amorphous In-Zn oxide (In:Zn = 1:3), Zn atom (bonded to 3 O and 1 H; to 4 O without the defect; 1.65 Å from the defect) at an O vacancy holding one H (charge -1; as H on metal; the missing O was bonded to 1 In and 3 Zn; nearest metals Zn at 1.9 Å, Zn at 2.0 Å, Zn at 2.1 Å, In at 2.2 Å and Zn at 3.1 Å) / LAK on r²SCAN geometries (remark: such values missed their lab check; a learned potential made the glass; it may ionize in a larger cell; metals trap two of the electrons, and in HSE06 such forms are almost never as stable as charge +1; the sign means little, as η is near 1) / ⁶⁷Zn quadrupolar coupling constant C_Q: -20.4 MHz
La2Si2O7 (amorphous), reaction Si-O + H2 → Si-H + H-O of one molecule with one Si-O bond, at one 1.59 Å bond picked for a low transition state, with the attacked Si bonded to 4 O, and the leaving O to 1 Si and 2 La at angles of 94° and 114° to the bond / PBE0-D3(BJ) on r²SCAN+rVV10 geometries (remark: not checked against measurements; a learned potential made the glass; the search is unsure in glasses with a metal) / initial-state energy (molecule next to the bond) referenced to the free gas and the bare glass: -0.11 eV
WSi2 (3 2 0), C11b structure, unreconstructed, vicinal to (110) / r²SCAN+rVV10 on rescaled PBEsol geometries (remark: not checked against measurements) / WF: 4.54 eV
one HF molecule on free-standing monolayer h-BN with a triangular 16-atom hole (ten B and six N) whose 12 rim atoms are replaced by O, the relaxed defect's two sides differ, and one is called the upper / rev-vdW-DF2 on r²SCAN+rVV10 geometries (remark: r2SCAN+rVV10 missed its lab check on the few such cases measured; partly strain, at r2SCAN+rVV10's lattice constant; only a gas that has settled in a well meets a barrier) / transition-state energy E_TS for crossing the membrane, relative to the free gas: -0.265 eV
a-HfF4, ligand transfer F* + Al(CH3)3 → CH3* + AlF(CH3)2, which hands CH3 to a top Hf atom (originally bonded to 6 F), 1.39 nm² cell / rev-vdW-DF2//r²SCAN+rVV10 (remark: not checked against measurements; one site of one small amorphous model) / energy of the most stable bound state found, relative to the separated reactants: -1.40 eV / ΔE_reaction, most strongly bound state found to noninteracting products: 1.56 eV
additional lanthanum atom in the amorphous HfSiO4 matrix, charge +3, mean over cells / DD-PBE0 on r²SCAN geometries (remark: not checked against measurements; a learned potential made the glass; a lower path may be missing; the glass settles at the lowest site, which raises the barrier) / overall barrier to travel 10 Å from the most stable position: 3.33 eV
clean alpha-Al2O3 (0001), ordered monolayer of the carboxylic acid C7HF5O2 (R-COOH → RCOO* + H*, R = pentafluorophenyl, H* on a surface anion), 3.41 molecules per nm², 2 per cell / r²SCAN+rVV10 on rev-vdW-DF2 geometries (remark: this kind of calculation missed its lab check; such changes were mostly too negative) / ΔΦ (vacuum level shift, no band bending): 0.08 eV
Si, Co_{i} defect, charge 0, spin 1/2, about D3d symmetry, nucleus: Si with 4 Si at 2.35 to 2.36 Å, 7.05 Å from the atom with the most spin, mean of 12 alike / PBEsol on HSE06 geometries (remark: not HSE06's ground state; another electronic state than HSE06's; not a gapped ground state in this method; the isotropic part lacks core polarization) / Si-29 contact hyperfine constant: 0.41 MHz / ²⁹Si dipolar hyperfine coupling T (A∥ = a_iso + 2T): -0.12 MHz